First-principles data

Crystal	Space group	System	Theory	Result
orthorhombic GaInBAs3	Imm2, #44	Cd incorporated on the In sublattice (Cd_{In}), 1 in 5	r2SCAN	substitutional energy 0.5 eV
hexagonal CuY3Mg3Si2	P-62m, #189	La incorporated on the Y sublattice (La_{Y}), 1 in 9	HSE06	DOS near EF (about ±0.4 eV) 0.266 states/eV per atom
rhombohedral Sn2CdMgO6	R3, #146	-	PBEsol	direction-averaged hole mass mh (harmonic mean) 2.127 m_e; Voigt–Reuss–Hill shear modulus 61.05 GPa; polycrystalline Young's modulus (Hill) 160.6 GPa; highest Γ-point phonon frequency of the simulation cell 609.6 1/cm; mixing enthalpy with respect to R-3 CdSnO3 and R-3 MgSnO3 6.114 meV atom⁻¹; ν_VRH 0.315
tetragonal Al5Ni2Co3	P4/mmm, #123	(110) slab, 8.0 Å film	r2SCAN	work function Φ 4.9 eV